DFT results

[PBEsol] In2Ga2PAs2Sb (Pmm2), -0.8% uniaxial strain along [001]: lattice constant a = 4.200 Å, lattice constant b = 8.416 Å, lattice constant c = 5.891 Å, density = 5.357 g/cm³, mean distance to the nearest neighbour = 2.502 Å, shortest distance from As to its first shell of neighbours = 2.490 Å
[PBEsol] Si2COS (Cc): lattice constant a = 9.320 Å, lattice constant b = 6.175 Å, lattice constant c = 5.451 Å, density = 2.465 g/cm³, mean distance to the nearest neighbour = 1.783 Å, β of the conventional cell = 93.05 °